Calculated properties

Fe10YSi2 [Immm, No. 71] by r²SCAN -> total magnetic moment per atom 1.9 μB/atom [measured: Fe10YSi2 (ThMn12 type, I4/mmm): saturation moment per atom 1.004 μB (293 K)]
ordered Mg0.2Hg0.8S [I-4m2, No. 119] by r²SCAN+rVV10 -> total magnetic moment per atom 0.0 μB/atom
Pd5PbSb [P4/mmm] by r²SCAN -> total magnetic moment per atom 0.0 μB/atom
AgHg2InSe4 [Cm] by r²SCAN -> total magnetic moment per atom 0.0 μB/atom
Mg3Ta2O8 [R-3m] by r²SCAN -> total magnetic moment per atom 0.0 μB/atom
In3Pd2Y3 [P-62m, No. 189] by r²SCAN -> total magnetic moment per atom 0.0 μB/atom
Pt3BaSi [P4mm, No. 99] by r²SCAN -> total magnetic moment per atom 0.0 μB/atom
Bi3PbGaZn [Imm2, No. 44] by r²SCAN+rVV10 -> total magnetic moment per atom 0.0 μB/atom
CaBe2Ge2-type Pd2SrSb2 by r²SCAN+rVV10 -> total magnetic moment per atom 0.0 μB/atom
Ta6LiO15 [Pmc21, No. 26] by r²SCAN -> total magnetic moment per atom 0.0 μB/atom
GaOs2Th2 [C2/c, No. 15] by r²SCAN+rVV10 -> total magnetic moment per atom 0.0 μB/atom
InPd6Nb [P4/mmm, No. 123] by r²SCAN -> total magnetic moment per atom 0.0 μB/atom
Hg2Cd3SeS4 [Cm] by r²SCAN+rVV10 -> total magnetic moment per atom 0.0 μB/atom
FeTh3Br3 [P21/m] by r²SCAN+rVV10 -> total magnetic moment per atom 0.0 μB/atom
Li2CdSnS4 [Pmn21] by r²SCAN+rVV10 -> total magnetic moment per atom 0.0 μB/atom
rubidium carbodiimide (Rb2CN2) [C2/m, No. 12] by r²SCAN+rVV10 -> total magnetic moment per atom 0.0 μB/atom
BaCaPrBiO6 [P-1] by r²SCAN (remark: 4f moments left out) -> total magnetic moment per atom 0.0 μB/atom
Ca6Ag2Al [Immm] by r²SCAN -> total magnetic moment per atom 0.0 μB/atom
YNbN2 [P63/mmc] by HSE -> total magnetic moment per atom 0.0 μB/atom
Zn2Mn6CN [P4/mmm, No. 123] by r²SCAN (remark: the magnetic order is undecided) -> total magnetic moment per atom 0.6 μB/atom
UNi8 [I4/mmm] by r²SCAN -> total magnetic moment per atom 0.0 μB/atom
La2Ni3IrSi4 [P4mm] by r²SCAN -> total magnetic moment per atom 0.0 μB/atom
Nb5Pd2 [Fmmm] by r²SCAN+rVV10 -> total magnetic moment per atom 0.0 μB/atom
BiAl7Si16O48 [P1, No. 1] by r²SCAN+rVV10 -> total magnetic moment per atom 0.0 μB/atom
Cu2EuLiP2 [P-3m1, No. 164] by r²SCAN -> total magnetic moment per atom 0.0 μB/atom
AgAuF4 [I4/mcm] by PBE0 -> total magnetic moment per atom 0.0 μB/atom
LaGe3 [R-3m] by r²SCAN+rVV10 -> total magnetic moment per atom 0.0 μB/atom
silver zinc phosphate (AgZnPO4) [P63, No. 173] by r²SCAN -> total magnetic moment per atom 0.0 μB/atom
Ga16ZnPb7Te16Se16 [P1, No. 1] by GGA-PBEsol -> total magnetic moment per atom 0.0 μB/atom
BiGdSrBaO6 [P-1, No. 2] by r²SCAN+rVV10 (remark: the magnetic order is undecided) -> total magnetic moment per atom 0.0 μB/atom
inverse spinel zinc orthostannate [Imma, No. 74] by r²SCAN -> total magnetic moment per atom 0.0 μB/atom
Na2K [Fd-3m, No. 227] by r²SCAN+rVV10 -> total magnetic moment per atom 0.0 μB/atom